First-principles data

| crystal | space group | case | method | remark | result |
|---|---|---|---|---|---|
| amorphous Al₂O₃ with 7.2 OH groups/nm² | - | surface Al atom (bonded to 5 O, and to O of the adsorbate; 2.0 Å below the adsorbate-free surface's top heavy atom) beside intact adsorbed RuCpEt(CO)2, coverage 0.90 per nm² | r²SCAN on r²SCAN+rVV10 geometries | one small patch, and a learned potential made the glass; the surface is metastable, as it has a lower form | net Bader charge of the aluminum atom in the ground state 2.52 e; net Bader charge of the core-ionized aluminum atom, core-hole charge included 2.97 e |
| AlN(10-10), with one NH2 on each top Al and one H on each top N | - | Al atom (in AlCl2; bonded to 2 Cl, and to 2 N of the surface) of the adsorbed product of the step N-H* + AlCl3 → N-AlCl2* + HCl, coverage 1.08 per nm² | r²SCAN on r²SCAN+rVV10 geometries | the product may have lower forms | net Bader charge of the aluminum atom in the ground state 2.40 e; net Bader charge of the core-ionized aluminum atom, core-hole charge included 2.62 e; Bader electrons gained by the adsorbate upon core-hole creation (overestimates the charge transfer) 0.43 |
| bare NiAl(110) | - | surface Al atom (bonded to 6 Ni and 3 Al, and to Cl of the adsorbate; 0.2 Å above the adsorbate-free surface's top heavy atom) beside reacted GaCl3 (split into Cl2Ga (on Al and Ni) and Cl (on Al and Ni)), coverage 1.08 per nm² | r²SCAN on r²SCAN+rVV10 geometries | other products may be lower | net Bader charge of the aluminum atom in the ground state 1.77 e; net Bader charge of the core-ionized aluminum atom, core-hole charge included 0.30 e |
| bare RuAl(110) surface | - | surface Al atom (bonded to 6 Ru and 4 Al, and to Ga of the adsorbate; 0.1 Å below the adsorbate-free surface's top heavy atom) beside intact adsorbed GaEt3, coverage 1.00 per nm² | r²SCAN on r²SCAN+rVV10 geometries | partly dissociated, with a bond stretched by over 18%; at best metastable, as a reacted form is lower | net Bader charge of the aluminum atom in the ground state 1.81 e; net Bader charge of the core-ionized aluminum atom, core-hole charge included 0.29 e |
| monoclinic hafnium zirconate (HfZrO₄) | Pc, no. 7 | fluorine–aluminum complex (F_O–Al_Hf), polar orthorhombic phase, Hf and Zr in alternate (001) planes, charge 0, on the O site with 2 Hf at 2.04 to 2.13 Å and 1 Zr at 2.17 Å, atom: Al with 5 O at 1.89 to 1.98 Å and 1 F at 1.99 Å, part of the defect | DFT-r2SCAN | - | net Bader charge on Al in the ground state 2.53 e |
| additional aluminum atom in the amorphous MgSiO₃ matrix | - | charge +1, mean over cells' lowest sites | DFT-r2SCAN | a learned potential made the glass | Bader charge of Al 2.59 e; total magnetization 0 μB |
| dried amorphous SiO2, with strained, exposed Si and 1.4 free OH per nm² | - | Al atom (in C4H10Al; bonded to 2 C, and to O of the surface) of reacted AlEt3 (split into C4H10Al (on O) and C2H5 (on Si)), coverage 0.69 per nm² | r²SCAN on r²SCAN+rVV10 geometries | one small patch, and a learned potential made the glass; the surface is metastable, as it has a lower form; other products may be lower | net Bader charge of the aluminum atom in the ground state 2.28 e; net Bader charge of the core-ionized aluminum atom, core-hole charge included 2.37 e; Bader electrons gained by the adsorbate upon core-hole creation (overestimates the charge transfer) 0.20 |
| tetragonal TiTaN₂ | I4₁/amd, no. 141 | diffusion of interstitial aluminum, an ordered alloy | DFT-r2SCAN | - | Bader charge of Al in the lowest-energy configuration 2.44 e; Al magnetic moment in the lowest-energy configuration 0.0 μB; ΔV_rel (ground state) 20.0 Å^3; d_min(Al-N) in the lowest-energy configuration 1.79 Å; d_min(Al-Ti) in the lowest-energy configuration 2.32 Å |
| clean Al(111) surface | - | Al atom (bonded to 2 C and Cl) of intact adsorbed AlMe2Cl, coverage 0.91 per nm² | r²SCAN on r²SCAN+rVV10 geometries | - | net Bader charge of the aluminum atom in the ground state 1.97 e; net Bader charge of the core-ionized aluminum atom, core-hole charge included 1.33 e; Bader electrons gained by the adsorbate upon core-hole creation (overestimates the charge transfer) 1.21 |
| (2×1)-reconstructed Si(100) surface with each dimer atom capped by one H | - | Al atom (in AlCl2; bonded to 2 Cl, and to Si of the surface) of the adsorbed product of the step Si-H* + AlCl3 → Si-AlCl2* + HCl, coverage 0.85 per nm² | r²SCAN on r²SCAN+rVV10 geometries | the product may have lower forms | net Bader charge of the aluminum atom in the ground state 2.12 e; net Bader charge of the core-ionized aluminum atom, core-hole charge included 1.34 e; Bader electrons gained by the adsorbate upon core-hole creation (overestimates the charge transfer) 1.33 |
| single Al atom on free-standing ML 1T-SnS₂ with a top-bottom S vacancy pair at the shortest possible separation | - | where it lands | r²SCAN+rVV10 | - | Bader charge of Al 2.15 e; closest Al–S distance 2.18 Å; closest Al–Sn distance 2.65 Å |
| hexagonal gallium mononitride (GaN) | P6₃mc, no. 186 | Al substituting for Ga at an extrinsic stacking fault (ESF) on (0001), charge 0 | DFT-r2SCAN | - | net atomic charge of Al from Bader analysis, site nearest the fault plane 2.49 e; shortest interatomic distance from Al at the site adjacent to the fault plane (closest site) 1.897 Å; Q_Bader(Al), far from the fault 2.50 e; nearest-neighbor distance of Al far from the fault 1.896 Å; V_rel (far from the fault) -2.0 Å^3 |